Computed values

Within HSE06 hybrid DFT, Si at the Hf site near the interface of orthorhombic Hf0.5Zr0.5O2(100) on a-SiO2 (4.5 Å on the Hf0.5Zr0.5O2 (orthorhombic) side of interface 1, site bonded to 7 oxygen atoms) (remark: one site in one model; this method missed its lab check) is found to have a position of the 0/-2 level above the valence-band top of orthorhombic Hf0.5Zr0.5O2 of 5.01 eV, a (0/-2) CTL below the CBM of orthorhombic Hf0.5Zr0.5O2 of 0.56 eV, a (0/-2) charge transition level above the VBM of amorphous SiO2 of 5.64 eV and an energy from the 0/-2 transition level up to the amorphous SiO2 CBM of 1.83 eV.